Calculated properties

compound  space group  case  theory  remark  result
orthorhombic NbPSe  Immm, no. 71  +3% uniaxial deformation along [010]  PET-MAD-S 1.6 (machine-learned potential)  -  E(ε) − E(0) 5.330 meV/atom; axial stress under uniaxial loading (tensile positive) 2.569 GPa
B2 AuZn  -  -2.4% isotropic strain within the (001) plane  DFT (PBEsol)  doubtful  E(ε) − E(0) 3.645 meV/atom
cubic SrTiO3  Pm-3m  +1.5% biaxial strain in the (001) plane, other dimensions held  DFT (PBE)  -  E(ε) − E(0) 6.274 meV/atom; mean in-plane stress (negative in compression) 5.620 GPa
CuPt-ordered Ga2AsSb  R3m, no. 160  +3% uniaxial deformation along [0001]  r2SCAN meta-GGA  -  E(ε) − E(0) 8.105 meV/atom; axial stress under uniaxial loading (tensile positive) 3.415 GPa
TiTaCoAl  Pmmm  +1.12% shear strain between [001] and [100]  PET-OMat-S (machine-learned potential)  -  E(ε) − E(0) 0.297 meV/atom; τ_shear 0.523 GPa
hexagonal InAl3C3  P-6m2, no. 187  -0.75% uniaxial deformation along [1-100]  MACE-MPA-0 (machine-learned potential)  -  E(ε) − E(0) 0.425 meV/atom; axial stress under uniaxial loading (tensile positive) -1.322 GPa
cubic aluminum nitride (AlN)  F-43m, no. 216  -1.6% isotropic strain within the (001) plane  DFT (PBEsol)  -  E(ε) − E(0) 4.876 meV/atom; mean in-plane stress (negative in compression) -4.688 GPa
TaWCo6  P-6m2  -3.6% biaxial strain in the (11-20) plane, other dimensions held  EAM (force field)  -  E(ε) − E(0) 48.25 meV/atom; mean in-plane stress (negative in compression) -20.14 GPa